Computed values

With DFT (LDA), we obtain for the (100) surface plane of rutile VO2 (9.1 Å slab) (remark: doubtful: it includes the strain energy of another functional's geometry) a surface energy of 1.0 J/m2.
Calculations on the (100) surface plane of Sb2Te3 (space group Immm) (6.5 Å slab) with DFT (LDA) (remark: doubtful: it includes the strain energy of another functional's geometry) yield a surface energy of 0.4 J/m2.
Calculations on the (11-20) surface plane of KSn2AsBr2 (space group P-6m2) (8.3 Å slab) with DFT (r2SCAN) yield a surface energy of 0.2 J/m2.
Calculations on the (100) surface plane of Co3Ag (space group I4/mmm) (5.5 Å slab) with EAM (force field) yield a surface energy of 1.6 J/m2.
Calculations on the (010) surface plane of FeNiB2 (space group Pmc21) (7.8 Å slab) with DFT (PBEsol) yield a surface energy of 3.1 J/m2.
Calculations on the (100) surface plane of Hf2Al3 (space group Fdd2) (7.1 Å slab) with DFT (PBEsol) yield a surface energy of 2.0 J/m2.
Calculations on the (11-20) surface plane of MgGeN2 (space group P3m1) (6.4 Å slab) with PBE+D3 (remark: doubtful: it includes the strain energy of another functional's geometry) yield a surface energy of 1.5 J/m2.
With PET-OMat-S (machine-learned potential), we obtain for the (110) surface plane of PtSn4 (space group Ccce) (8.4 Å slab) a surface energy of 0.5 J/m2.
With DFT (PBEsol), we obtain for the (010) surface plane of Ge2STe (space group Cm) (11.9 Å slab) a surface energy of 0.3 J/m2.
With DFT (LDA), we obtain for the (001) surface of Pt2Mo-type VNi2 (space group Immm) (11.3 Å film) a surface energy of 3.4 J/m2.
With DFT (PBEsol), we obtain for the (110) surface plane of RhO2 (space group P42/mnm) (9.5 Å slab) a surface energy of 1.4 J/m2.
Calculations on the (001) surface plane of YNbO4 (space group P2/c) (13.1 Å slab) with DFT (PBEsol) yield a surface energy of 1.0 J/m2.
Calculations on the (110) surface of rock-salt CaTe (space group Fm-3m) (4.5 Å film) with PET-OMat-S (machine-learned potential) yield a surface energy of 0.5 J/m2.
With SevenNet-l3i5 (machine-learned potential), we obtain for the (010) surface plane of Ge2SiN4 (space group P21/m) (7.6 Å slab) a surface energy of 2.2 J/m2.
With PET-OMat-S (machine-learned potential), we obtain for the (11-20) surface plane of MgZn4S5 (space group R3m) (5.8 Å slab) a surface energy of 0.4 J/m2.
With PET-MAD-S 1.6 (machine-learned potential), we obtain for the (100) surface of Mg2Zn3Te5 (space group Imm2) (8.8 Å film) a surface energy of 0.4 J/m2.
With SevenNet-0 (machine-learned potential), we obtain for the (11-20) surface plane of YAuGe (space group P63mc) (8.9 Å slab) a surface energy of 1.0 J/m2.
With DFT (PBEsol), we obtain for the (10-10) surface plane of wurtzite GaSb (7.5 Å slab) a surface energy of 0.5 J/m2.
Calculations on the (010) surface plane of W2Mo (space group Fmmm) (9.0 Å slab) with PET-OMat-S (machine-learned potential) yield a surface energy of 3.1 J/m2.
With DFT (PBE), we obtain for the (001) surface of rock-salt TiN (space group Fm-3m) (10.6 Å film) a surface energy of 1.2 J/m2.
With DFT (PBEsol), we obtain for the (11-20) surface plane of niggliite (PtSn) (8.2 Å slab) a surface energy of 1.2 J/m2.
With DFT (r2SCAN), we obtain for the (100) surface plane of Sc3Al2N5 (space group C2/m) (8.8 Å slab) a surface energy of 3.1 J/m2.
With r2SCAN+D4, we obtain for the (11-20) surface plane of HgZnSeTe (space group P3m1) (4.3 Å slab) (remark: doubtful: it includes the strain energy of another functional's geometry) a surface energy of 0.2 J/m2.
With DFT (PBE), we obtain for the (101) surface plane of KInTe2 (space group I4/mcm) (11.3 Å slab) a surface energy of 0.3 J/m2.
With DFT (r2SCAN), we obtain for the (001) surface plane of FeTaO4 (space group P21/c) (7.6 Å slab) (remark: not the ground state) a surface energy of 1.4 J/m2.
With SevenNet-0 (machine-learned potential), we obtain for the (100) surface plane of Sn2SSe (space group Pmn21) (8.2 Å slab) a surface energy of 0.2 J/m2.
With vdW-DF-cx, we obtain for the (101) surface plane of Zr2Si (space group I4/mcm) (8.2 Å slab) (remark: doubtful: it includes the strain energy of another functional's geometry) a surface energy of 2.4 J/m2.
Calculations on the (10-10) surface of Re2C (space group P63/mmc) (5.0 Å film) with DFT (r2SCAN) yield a surface energy of 3.3 J/m2.
With DFT (PBEsol), we obtain for the (110) surface of AlN (space group Fm-3m) (22.9 Å film) a surface energy of 3.4 J/m2.
With PET-OMat-S (machine-learned potential), we obtain for the (11-20) surface plane of AuAg3 (space group R-3m) (4.4 Å slab) a surface energy of 0.9 J/m2.
With DFT (PBE), we obtain for the (0001) surface of hexagonal Na3Sb (space group P63/mmc) (14.3 Å film) a surface energy of 0.3 J/m2.
With DFT (PBE), we obtain for the (11-20) surface plane of TaSiC2 (space group P63mc) (4.8 Å slab) (remark: doubtful: it includes the strain energy of another functional's geometry) a surface energy of 1.9 J/m2.